- Mg2Pd (P-3m1): LDA theoretical energy band gap 0.00 eV
- monoclinic Cs₄MoWO₄S₄ (C2): HSE06 theoretical energy band gap 3.50 eV
- tetragonal B₂NAs (P4̄m2), under uniaxial strain of +1.6% in the [001] direction: HSE06 theoretical energy band gap 0.70 eV
- monoclinic In₄AlN₃Sb₂ (Cm): HSEsol+SOC theoretical energy band gap 0.00 eV
- hexagonal Ti₂V₃CN₄ (P6̄m2), in the Ti₂Nb₃CN₄ lattice: HSE06 theoretical energy band gap 0.00 eV
- rhombohedral NaTiFeBiO₆ (R3): OFR2 theoretical energy band gap 0.00 eV
- SrHfSb (I4/mmm): HSE06 theoretical energy band gap 0.00 eV
- trigonal ZrTa₂Mo₆ (P3̄1m): HSE12s+SOC theoretical energy band gap 0.00 eV
- rhombohedral Ga₂Al₃PSb₄ (R3m), applied [0001]–[112̄0] shear of +4.5%: r2SCAN+D4 theoretical energy band gap 0.40 eV
- orthorhombic indium tantalate (Cmmm), in the GaTaO₄ lattice: HISS theoretical energy band gap 5.44 eV
- rhombohedral Cs₂Rb₂CdP₂ (R3̄m): HSE06 theoretical energy band gap 1.27 eV
- orthorhombic ordered Mo₀.₅W₀.₅Ge₂ (Cmmm): rev-vdW-DF2 theoretical energy band gap 0.00 eV